{"formula": "(0001)-oriented LaF3 surface", "case": "reaction La* + F* + Si(CH3)3(OCH3)(g) → La(OCH3)* + SiF(CH3)3(g) at a top La atom (originally bonded to 9 F), 1.33 nm² slab cell", "xc": "r2SCAN+rVV10", "remark": "not checked against measurements", "reaction energy of the ligand's uptake [eV]": 0.01}
{"formula": "amorphous SiO2 surface with 4.1 OH groups per nm²", "case": "band of the O-H stretch of weakly hydrogen-bonded OH bonded to Si (3 modes per cell) at the reacting site after the step O-H* + HfCl4 → O-HfCl3* + HCl, 1.5 nm² per periodic cell", "xc": "rev-vdW-DF2", "remark": "not checked against measurements; one small patch, and a learned potential made the glass; the product may have lower forms", "absolute IR intensity A per cell (E-field perpendicular to the surface) [km/mol]": 230}
{"formula": "reaction Ru(EtCp)2* + O* → Ru(cyclo[C(CHCH3)CHCHCHCH])(EtCp)* + OH* on Ru(10-11)", "xc": "r2SCAN+rVV10//rev-vdW-DF2", "remark": "the same calculation in rev-vdW-DF2 missed its lab check; a lower path, on which other bonds change too, may exist; the barrier may be too low, as DFT didn't follow the whole path", "reaction barrier referenced to the separately adsorbed reactants [eV]": 1.59}
{"formula": "underdense amorphous InGaZnO4 of density 5.53 g/cm³", "case": "O atom (bonded to 4 Zn at 1.96 to 2.01 Å), pristine, quenched model 6", "xc": "LAK on r2SCAN geometries", "remark": "such values missed their lab check; a learned potential made the glass", "electric quadrupole coupling constant C_Q of the O-17 nucleus [MHz]": 1.49}
{"formula": "gas-phase reaction of Ru(C6H6) with CH3OH giving the oxidative-addition product RuH(C6H6)(CH3O)", "xc": "r2SCAN-D4//ωB97X-D3(BJ) (ωB97X-V for some structures)", "remark": "the same calculation in ωB97M-V missed its lab check on transition metals' reaction enthalpies", "reaction enthalpy ΔHr (298 K) [kJ mol⁻¹]": -193.8}
{"formula": "amorphous TiO2 with 4.1 OH per nm²", "case": "reaction Mo(MeCp)(CO)2(NO) → Mo(MeCp)(CO)(NO)* + CO (Mo(MeCp)(CO)2(NO) = dicarbonyl(methylcyclopentadienyl)(nitrosyl)molybdenum), 1.46 nm² cell", "xc": "optB88-vdW//r2SCAN+rVV10", "remark": "r2SCAN+rVV10 missed its lab check on barriers; one patch of a glass that a learned potential made", "reaction barrier from the adsorbed state [eV]": 1.42, "ETS relative to the separated reactants [eV]": 0.30}
{"formula": "the reaction NH3* + O* → NH2* + OH* on Mo(110)", "xc": "r2SCAN+rVV10//rev-vdW-DF2", "remark": "the same calculation in rev-vdW-DF2 missed its lab check; the barrier may be too low, as DFT didn't follow the whole path; a lower minimum lies just before the saddle", "reaction barrier referenced to the separately adsorbed reactants [eV]": 0.95}
{"formula": "Si", "case": "substitutional Sb next to substitutional Au (Sb_Si–Au_Si), M_tot = 2 μ_B at q = 0, M_tot = 1 μ_B at q = -1", "xc": "DFT-r2SCAN", "remark": "the spin is unsure; such energies were too low in their lab check", "photon energy of vertical emission on electron capture at charge 0, if radiative [eV]": 0.09, "vertical absorption energy for exciting an electron from the defect at charge -1 to the conduction band [eV]": 0.33, "photon energy of vertical emission on hole capture at charge -1, if radiative [eV]": 0.44, "optical ionization energy (vertical) for hole detrapping from charge 0 [eV]": 0.68}
{"formula": "Ta3N5 (amorphous)", "case": "reaction Ta-N + H2O → Ta-OH + H-N of one molecule with one Ta-N bond, attack on the Ta of one TaN6 unit, at a 1.93 Å bond selected for a low-lying TS and product, leaving N shared by 2 Ta at an angle of 145°", "xc": "r2SCAN+rVV10", "remark": "this method missed its lab check on reaction energies; a learned potential made the glass; other bonds change too; the search is unsure in glasses with a metal; the attacked bond doesn't fully break", "change in Gibbs free energy on reaction at 1 bar per gaseous species and 25 °C [eV]": -1.03, "change in Gibbs free energy on reaction at 1 bar per gaseous species and 400 °C [eV]": -0.39, "change in Gibbs free energy on reaction at 1 bar per gaseous species and 900 °C [eV]": 0.41}
{"formula": "bare W(110) slab", "case": "reaction Hf(MeCp)2Me(OMe) → Hf(MeCp)2(OMe)* + Me* (Hf(MeCp)2Me(OMe) = methoxo(methyl)bis(methylcyclopentadienyl)hafnium) at a full inhibitor layer of 3-hexyne (bound by hexyne → C6H9* + ½ H2; 3.4 per nm²), in-plane cell area 1.48 nm²", "xc": "r2SCAN+rVV10", "Bader partial charge on the reacting W atom in the transition-state structure [e]": 0.35, "Bader partial charge on the reacting Hf atom in the transition-state structure [e]": 2.15, "Bader partial charge on the reacting C atom in the transition-state structure [e]": -0.41}
{"formula": "bare (111) face of Pt", "case": "one impact of a neutral 6.8 eV Xe atom, incident at 30° from the normal, on a line that passes 0.39 Å from Pt at the top and 0.99 Å from Pt 2.3 Å below the top, slab at 0 K, at the moment of the greatest force on the projectile", "xc": "r2SCAN molecular dynamics", "remark": "one trajectory, not a mean", "force F exerted on the projectile [eV/Å]": 17.7, "projectile–nearest Pt distance [Å]": 2.06, "instantaneous penetration depth of the projectile from the topmost host atom (negative above it) [Å]": -1.87, "instantaneous projectile kinetic energy [eV]": 1.58}
{"formula": "e + CF2 → F + CF+ + 2e (dissociative ionization, gas phase)", "xc": "PBE0-D3(BJ)//ωB97X-D3(BJ)", "thermochemical threshold Eth(0 K) [eV]": 14.63}